First-principles data

- cesium gold sulfide (CsAu$_3$S$_2$) in No. 194: HSEsol formation energy -0.5 eV/atom
- barium iron oxide (BaFeO$_3$) in No. 12: r2SCAN formation energy -2.3 eV/atom
- InAcTe2 in Fm-3m: r2SCAN formation energy -1.2 eV/atom
- P$_{14}$S$_6$ in No. 1: r2SCAN+D4 formation energy -0.1 eV/atom
- Gd$_4$CO$_4$ in No. 166: r2SCAN formation energy -2.8 eV/atom
- ordered Sr$_{0.5}$Ca$_{2.5}$P$_2$ in No. 164: LAK formation energy -1.3 eV/atom
- Zr6H7 in R3m: LDA formation energy -0.5 eV/atom
- calcium iridium oxide (Ca$_5$Ir$_3$O$_{12}$) in No. 189: r2SCAN+rVV10 formation energy -2.2 eV/atom
- Au-Be compound AuBe in No. 198: r2SCAN formation energy -0.1 eV/atom
- Ca3Ru4Ge4 in I-43m: r2SCAN formation energy -0.6 eV/atom
- gold indium sulfide (AuInS$_2$) in No. 122: r2SCAN+rVV10 formation energy -0.4 eV/atom
- double perovskite Ba$_2$LuSbO$_6$, NSP calculation: r2SCAN formation energy -3.0 eV/atom
- CsSbF$_6$ in No. 160: PBE formation energy -2.5 eV/atom
- lithium thulium magnesium nitride (Li$_5$Tm$_3$Mg$_2$N$_6$) in No. 5: r2SCAN formation energy -1.1 eV/atom
- Fe-Co-Ga compound Fe$_5$Co$_4$Ga in No. 194: r2SCAN formation energy -0.1 eV/atom
- gadolinium ruthenium silicide (Gd$_3$Ru$_2$Si$_3$) in No. 63: r2SCAN formation energy -0.8 eV/atom
- europium beryllium germanide (EuBeGe) in No. 194: r2SCAN formation energy -0.6 eV/atom
- lanthanum aluminum oxide (La$_3$AlO) in No. 221: PBE formation energy -1.3 eV/atom
- rubidium silver palladium fluoride (RbAgPdF$_6$) in No. 216: r2SCAN+rVV10 formation energy -1.9 eV/atom
- Li-Fe-Pd compound Li$_8$Fe$_2$Pd$_9$ in No. 164: r2SCAN formation energy -0.3 eV/atom
- Ba₂TiReO₆ in Fm3̄m: HSE06 formation energy -2.7 eV/atom
- gadolinium chloride (Gd$_2$Cl$_7$) in No. 1: r2SCAN formation energy -2.2 eV/atom
- Sc3Pt4Ge4 in Immm: r2SCAN formation energy -1.0 eV/atom
- B$_4$CO$_4$ in No. 9: r2SCAN formation energy -1.8 eV/atom